DFT results

At the r2SCAN level, the AgCu4 (110) surface (space group I4/mmm, No. 139) (3.8 Å slab) shows a surface formation energy of 1.5 J/m2.
According to N12, a freestanding sheet of tantalum carbosulfide (Ta2CS2) has a mean density of states in a window of roughly ±0.4 eV centred on E_F of 0.274 states/eV per atom.